| crystal | symmetry | case | functional | remark | highest phonon wavenumber at q = 0 (without LO–TO splitting) [cm^-1] |
|---|---|---|---|---|---|
| PtV | No. 65 | - | HISS | without LO-TO splitting | 345 |
| NbZrN₂ | No. 123 | +1.12% shear strain between [110] and [001] | optB88-vdW | without LO-TO splitting | 500 |